## NbCoSr₂O₆ (space group Fm3̄m, No. 225), La(Sr), 1 in 8
r²SCAN+rVV10 results
maximum local spin moment: 2.989 μB

## Cr₂CaO₆ (space group C2/m, No. 12)
HSE06 results
maximum local spin moment: 1.117 μB

## CuSr₂F₈ (space group C2/m, No. 12)
HSE06 results
maximum local spin moment: 0.567 μB
median energy of optical transitions: 4.908 eV

## monoclinic wolframite-type cupric tungstate (001) (space group P2/c, No. 13), 7.5 Å film
AM05 results
remark: not the ground state; doubtful: the smearing may have much effect on the result
maximum local spin moment: 0.004 μB

## TlRuTeO₆ (112̄0) (space group P312, No. 149), 7.9 Å film
HSE06 results
maximum local spin moment: 1.641 μB

## strontium yttrium tantalate (Sr₂YTaO₆) (space group P2₁/c, No. 14), Ru(Ta), 1 in 4
PBEsol results
remark: doubtful: two programs disagree under PBEsol
maximum local spin moment: 1.658 μB

## hexagonal TbH₃O₃ (0001), 7.0 Å film
HSE06 results
maximum local spin moment: 5.894 μB

## Mn₂NbS₆ (space group C2/m, No. 12)
HSE06+D3(BJ) results
maximum local spin moment: 3.469 μB

## OsCoF₆ (112̄0) (space group R3̄, No. 148), 13.0 Å film
PBEsol results
maximum local spin moment: 2.601 μB

## Co₃ZrHf₂ (space group P4/mmm, No. 123)
HSE12s results
remark: doubtful
maximum local spin moment: 1.789 μB

## Mo₂BaF₈ (010) (space group Immm, No. 71), 12.5 Å film
HSE06 results
remark: not the ground state
maximum local spin moment: 1.939 μB

## ZnVMg₆O₈ (space group P4/mmm, No. 123)
r²SCAN+D3(BJ)-ATM results
maximum local spin moment: 2.358 μB